Simulation summary

Compound & Case & Theory & Remark & Molecular ΔE_ads (negative for binding) [eV] \\
\hline
bare Ru(0001) & tricarbonyl(trimethylenemethane)ruthenium adsorbed on a full inhibitor layer of HCOOH (bound by HCOOH → CHO2* + ½ H2; 7.6 per nm²), less one molecule per cell,, 1.57 nm² cell & r²SCAN+rVV10 & not checked against measurements; the inhibitors move aside, over an unknown barrier & -0.84 \\